Simulation summary

r2SCAN+rVV10 run on H-covered Si(001)-2×1, neutral Pb atom on Si's site, 2.36 nm² cell (remark: this method missed its lab check) finished: segregation energy from the ninth atomic layer to the top atomic layer (negative if favourable) = -0.14 eV, segregation energy from the ninth atomic layer to the second atomic layer (negative if favourable) = -0.27 eV, segregation energy from the ninth atomic layer to the third atomic layer (between the dimer rows) (negative if favourable) = -0.34 eV, segregation energy from the ninth atomic layer to the third atomic layer (under a dimer row) (negative if favourable) = 0.07 eV, segregation energy from the ninth atomic layer to the fourth atomic layer (between the dimer rows) (negative if favourable) = -0.27 eV, segregation energy from the ninth atomic layer to the fourth atomic layer (under a dimer row) (negative if favourable) = 0.20 eV
HSE06-D3(BJ)//r2SCAN+rVV10 run on Si(001)-(2×1)-H surface with the in-plane lattice strained −3.0% from its unstrained value, neutral P atom on Si's site, 2.22 nm² surface cell (remark: r2SCAN+rVV10 missed its lab check; its electronic state is in doubt) finished: segregation energy to the first (top) atomic layer from the 9th (negative = energetically favored) = 0.29 eV, E(layer 2) − E(layer 9) = 0.00 eV, segregation energy from the ninth to the third atomic layer (between the dimer rows), negative if favourable = 0.29 eV, ΔE(9→3) under a dimer row, negative when favorable = -0.11 eV, ΔE(9→4) between dimer rows, negative when favorable = 0.18 eV, segregation energy from the ninth to the fourth atomic layer (under a dimer row), negative if favourable = -0.09 eV
r2SCAN+rVV10 run on Ge(001) surface with a 2×1 surface unit cell and H termination, neutral P atom on Ge's site, 1.28 nm² surface cell (remark: this method missed its lab check) finished: segregation energy to the first (top) atomic layer from the 9th (negative = energetically favored) = -0.21 eV, E(layer 2) − E(layer 9) = -0.22 eV, segregation energy from the ninth to the third atomic layer (between the dimer rows), negative if favourable = 0.10 eV, ΔE(9→3) under a dimer row, negative when favorable = -0.27 eV, ΔE(9→4) between dimer rows, negative when favorable = 0.05 eV, segregation energy from the ninth to the fourth atomic layer (under a dimer row), negative if favourable = -0.16 eV
r2SCAN+rVV10 run on clean GaAs(001)-c(4×4)α, neutral Al atom on Ga's site, 1.28 nm² cell (remark: this method missed its lab check) finished: segregation energy to the first (top) atomic layer from the 9th (negative = energetically favored) = 0.20 eV, segregation energy from the ninth atomic layer to the third atomic layer (negative if favourable) = 0.01 eV, segregation energy from the ninth atomic layer to the fifth atomic layer (negative if favourable) = 0.00 eV, segregation energy from the ninth atomic layer to the seventh atomic layer (negative if favourable) = 0.00 eV
RPBE//r2SCAN+rVV10 run on clean (001) surface of germanium with 2×1 periodicity, neutral Al atom on Ge's site, 1.28 nm² surface cell (remark: r2SCAN+rVV10 missed its lab check; may include the trapping of the dopant's carrier) finished: segregation energy to the first (top) atomic layer from the 9th (negative = energetically favored) = 0.20 eV, E(layer 2) − E(layer 9) = 0.46 eV, segregation energy from the ninth to the third atomic layer (between the dimer rows), negative if favourable = -0.15 eV, ΔE(9→3) under a dimer row, negative when favorable = -0.08 eV, ΔE(9→4) between dimer rows, negative when favorable = -0.08 eV, segregation energy from the ninth to the fourth atomic layer (under a dimer row), negative if favourable = 0.03 eV
r2SCAN+rVV10 run on Si(001)-(2×1)-H surface with the in-plane lattice strained +3.0% from its unstrained value, neutral As atom on Si's site, 2.51 nm² surface cell (remark: this method missed its lab check) finished: segregation energy to the first (top) atomic layer from the 9th (negative = energetically favored) = 0.24 eV, E(layer 2) − E(layer 9) = -0.06 eV, segregation energy from the ninth to the third atomic layer (between the dimer rows), negative if favourable = 0.12 eV, ΔE(9→3) under a dimer row, negative when favorable = -0.11 eV, ΔE(9→4) between dimer rows, negative when favorable = 0.07 eV, segregation energy from the ninth to the fourth atomic layer (under a dimer row), negative if favourable = -0.05 eV
rev-vdW-DF2//r2SCAN+rVV10 run on (001)-oriented silicon strained −3.0% in plane, with its 2×1 surface capped by hydrogen, neutral Sb atom on Si's site, 2.22 nm² supercell (remark: r2SCAN+rVV10 missed its lab check; a state is metallic, and so sensitive to the k-mesh) finished: segregation energy from the ninth atomic layer to the top atomic layer (negative if favourable) = 0.28 eV, segregation energy from the ninth atomic layer to the second atomic layer (negative if favourable) = 0.01 eV, segregation energy from the ninth atomic layer to the third atomic layer (between the dimer rows) (negative if favourable) = 0.02 eV, segregation energy from the ninth atomic layer to the third atomic layer (under a dimer row) (negative if favourable) = 0.05 eV, segregation energy from the ninth atomic layer to the fourth atomic layer (between the dimer rows) (negative if favourable) = -0.06 eV, segregation energy from the ninth atomic layer to the fourth atomic layer (under a dimer row) (negative if favourable) = 0.12 eV
HSE06-D3(BJ)//r2SCAN+rVV10 run on Ge(001) surface with a 2×1 surface unit cell and Cl termination, neutral Si atom on Ge's site, 1.28 nm² surface cell (remark: r2SCAN+rVV10 missed its lab check) finished: segregation energy to the first (top) atomic layer from the 9th (negative = energetically favored) = -0.34 eV, E(layer 2) − E(layer 9) = 0.02 eV, segregation energy from the ninth to the third atomic layer (between the dimer rows), negative if favourable = 0.03 eV, ΔE(9→3) under a dimer row, negative when favorable = -0.03 eV, ΔE(9→4) between dimer rows, negative when favorable = 0.04 eV, segregation energy from the ninth to the fourth atomic layer (under a dimer row), negative if favourable = -0.04 eV
RPBE//r2SCAN+rVV10 run on Si(001)-(2×1)-H surface with the in-plane lattice strained −1.5% from its unstrained value, neutral C atom on Si's site, 2.29 nm² surface cell (remark: r2SCAN+rVV10 missed its lab check) finished: segregation energy to the first (top) atomic layer from the 9th (negative = energetically favored) = -0.87 eV, E(layer 2) − E(layer 9) = -0.52 eV, segregation energy from the ninth to the third atomic layer (between the dimer rows), negative if favourable = 0.33 eV, ΔE(9→3) under a dimer row, negative when favorable = -0.55 eV, ΔE(9→4) between dimer rows, negative when favorable = 0.24 eV, segregation energy from the ninth to the fourth atomic layer (under a dimer row), negative if favourable = -0.41 eV
HSE06-D3(BJ)//r2SCAN+rVV10 run on Si(001)-(2×1)-H surface with the in-plane lattice strained +3.0% from its unstrained value, neutral In atom on Si's site, 2.51 nm² surface cell (remark: r2SCAN+rVV10 missed its lab check; its electronic state is in doubt) finished: segregation energy to the first (top) atomic layer from the 9th (negative = energetically favored) = 0.15 eV, segregation energy from the ninth to the third atomic layer (between the dimer rows), negative if favourable = -0.28 eV, ΔE(9→4) between dimer rows, negative when favorable = -0.13 eV
rev-vdW-DF2//r2SCAN+rVV10 run on Si(001) surface with a 2×1 surface unit cell and H termination, neutral Te atom on Si's site, 2.36 nm² surface cell (remark: r2SCAN+rVV10 missed its lab check) finished: segregation energy to the first (top) atomic layer from the 9th (negative = energetically favored) = -0.77 eV, E(layer 2) − E(layer 9) = -0.37 eV, segregation energy from the ninth to the third atomic layer (between the dimer rows), negative if favourable = -0.04 eV, ΔE(9→4) between dimer rows, negative when favorable = -0.10 eV, segregation energy from the ninth to the fourth atomic layer (under a dimer row), negative if favourable = 0.20 eV, E(layer 6) − E(layer 9) = 0.01 eV
r2SCAN+rVV10 run on Ge(001) surface with a 2×1 surface unit cell and H termination, neutral C atom on Ge's site, 1.28 nm² surface cell (remark: this method missed its lab check) finished: segregation energy to the first (top) atomic layer from the 9th (negative = energetically favored) = -1.28 eV, E(layer 2) − E(layer 9) = -0.35 eV, segregation energy from the ninth to the third atomic layer (between the dimer rows), negative if favourable = 0.50 eV, ΔE(9→3) under a dimer row, negative when favorable = -0.54 eV, ΔE(9→4) between dimer rows, negative when favorable = 0.33 eV, segregation energy from the ninth to the fourth atomic layer (under a dimer row), negative if favourable = -0.37 eV
HSE06-D3(BJ)//r2SCAN+rVV10 run on biaxially strained (−3.0%) clean Ge(001)-(2×1), neutral As atom on Ge's site, 1.20 nm² surface cell (remark: r2SCAN+rVV10 missed its lab check) finished: segregation energy to the first (top) atomic layer from the 9th (negative = energetically favored) = -1.23 eV, E(layer 2) − E(layer 9) = -0.58 eV, segregation energy from the ninth to the third atomic layer (between the dimer rows), negative if favourable = -0.25 eV, ΔE(9→3) under a dimer row, negative when favorable = -0.56 eV, ΔE(9→4) between dimer rows, negative when favorable = -0.26 eV, segregation energy from the ninth to the fourth atomic layer (under a dimer row), negative if favourable = -0.48 eV
HSE06-D3(BJ)//r2SCAN+rVV10 run on clean (001) surface of silicon with 2×1 periodicity, neutral Sn atom on Si's site, 2.36 nm² surface cell (remark: r2SCAN+rVV10 missed its lab check) finished: segregation energy to the first (top) atomic layer from the 9th (negative = energetically favored) = -0.91 eV, E(layer 2) − E(layer 9) = -0.26 eV, segregation energy from the ninth to the third atomic layer (between the dimer rows), negative if favourable = -0.32 eV, ΔE(9→3) under a dimer row, negative when favorable = 0.02 eV, ΔE(9→4) between dimer rows, negative when favorable = -0.25 eV, segregation energy from the ninth to the fourth atomic layer (under a dimer row), negative if favourable = 0.17 eV
RPBE//r2SCAN+rVV10 run on clean GaAs(001)-c(4×4)α surface, neutral Zn atom on Ga's site, 1.28 nm² surface cell (remark: r2SCAN+rVV10 missed its lab check; may include the trapping of the dopant's carrier) finished: segregation energy to the first (top) atomic layer from the 9th (negative = energetically favored) = -0.48 eV, segregation energy from the ninth atomic layer to the third atomic layer (negative if favourable) = 0.07 eV, segregation energy from the ninth atomic layer to the fifth atomic layer (negative if favourable) = -0.04 eV, segregation energy from the ninth atomic layer to the seventh atomic layer (negative if favourable) = -0.02 eV
HSE06-D3(BJ)//r2SCAN+rVV10 run on Si(001) surface with a 2×1 surface unit cell and Cl termination, neutral S atom on Si's site, 2.36 nm² surface cell (remark: r2SCAN+rVV10 missed its lab check; includes a rearrangement of the surface; other bonds change too) finished: segregation energy to the first (top) atomic layer from the 9th (negative = energetically favored) = -1.57 eV
HSE06-D3(BJ)//r2SCAN+rVV10 run on clean (001) surface of silicon with 2×1 periodicity, neutral N atom on Si's site, 2.36 nm² surface cell (remark: r2SCAN+rVV10 missed its lab check; includes a rearrangement of the surface; its electronic state is in doubt) finished: segregation energy to the first (top) atomic layer from the 9th (negative = energetically favored) = -2.29 eV, segregation energy from the ninth to the third atomic layer (between the dimer rows), negative if favourable = 0.18 eV, ΔE(9→3) under a dimer row, negative when favorable = -1.3 eV, ΔE(9→4) between dimer rows, negative when favorable = 0.15 eV, segregation energy from the ninth to the fourth atomic layer (under a dimer row), negative if favourable = -1.38 eV, E(layer 6) − E(layer 9) = 0.19 eV
RPBE//r2SCAN+rVV10 run on Cl-covered Ge(001)-2×1, neutral Ga atom on Ge's site, 1.28 nm² cell (remark: r2SCAN+rVV10 missed its lab check) finished: segregation energy to the first (top) atomic layer from the 9th (negative = energetically favored) = -0.23 eV, E(layer 2) − E(layer 9) = 0.08 eV, segregation energy from the ninth to the third atomic layer (between the dimer rows), negative if favourable = -0.12 eV, ΔE(9→3) under a dimer row, negative when favorable = 0.18 eV, ΔE(9→4) between dimer rows, negative when favorable = -0.07 eV, segregation energy from the ninth to the fourth atomic layer (under a dimer row), negative if favourable = 0.10 eV
HSE06-D3(BJ)//r2SCAN+rVV10 run on clean (001) surface of germanium with 2×1 periodicity, neutral In atom on Ge's site, 1.28 nm² surface cell (remark: r2SCAN+rVV10 missed its lab check) finished: segregation energy to the first (top) atomic layer from the 9th (negative = energetically favored) = -0.97 eV, E(layer 2) − E(layer 9) = -0.33 eV, segregation energy from the ninth to the third atomic layer (between the dimer rows), negative if favourable = -0.39 eV, ΔE(9→4) between dimer rows, negative when favorable = -0.22 eV, segregation energy from the ninth to the fourth atomic layer (under a dimer row), negative if favourable = -0.03 eV, E(layer 6) − E(layer 9) = -0.05 eV
r2SCAN+rVV10 run on Ge(001) surface with a 2×1 surface unit cell and Cl termination, neutral Sb atom on Ge's site, 1.28 nm² surface cell (remark: this method missed its lab check) finished: segregation energy to the first (top) atomic layer from the 9th (negative = energetically favored) = -0.30 eV, E(layer 2) − E(layer 9) = -0.20 eV, segregation energy from the ninth to the third atomic layer (between the dimer rows), negative if favourable = -0.13 eV, ΔE(9→3) under a dimer row, negative when favorable = -0.15 eV, ΔE(9→4) between dimer rows, negative when favorable = -0.14 eV, segregation energy from the ninth to the fourth atomic layer (under a dimer row), negative if favourable = -0.05 eV
HSE06-D3(BJ)//r2SCAN+rVV10 run on clean Si(001)-2×1, calculated in a cell of four dimers, neutral Ga atom on Si's site, 1.18 nm² cell (remark: r2SCAN+rVV10 missed its lab check; may include the trapping of the dopant's carrier) finished: segregation energy to the first (top) atomic layer from the 9th (negative = energetically favored) = -1.37 eV, E(layer 2) − E(layer 9) = -0.72 eV, segregation energy from the ninth to the third atomic layer (between the dimer rows), negative if favourable = -0.58 eV, ΔE(9→3) under a dimer row, negative when favorable = -0.70 eV, ΔE(9→4) between dimer rows, negative when favorable = -0.39 eV, segregation energy from the ninth to the fourth atomic layer (under a dimer row), negative if favourable = -0.33 eV